{"compound": "V_Si near the SiO₂/Si₀.₅Ge₀.₅(001) interface (Si₀.₅Ge₀.₅ pseudomorphic to Si)", "system": "distance into Si₀.₅Ge₀.₅ from interface 1: 4.9 Å, first coordination shell of 2 Ge and 2 Si", "method": "HSE06 hybrid DFT", "remark": "one site in one model; a nearby site is lower; a lower state of another sort isn't counted; this method missed its lab check; includes rebonding", "position of the vertical -1 → -2 level above the top of the valence band of Si₀.₅Ge₀.₅ [eV]": 0.68, "E_relax after vertical transition (-1 → -2) [eV]": 0.22, "position of the vertical -2 → -1 level above the top of the valence band of Si₀.₅Ge₀.₅ [eV]": 0.20, "E_relax after vertical transition (-2 → -1) [eV]": 0.27, "mass-weighted displacement ΔQ between charge states -1 and -2 [amu^½ Å]": 6.1}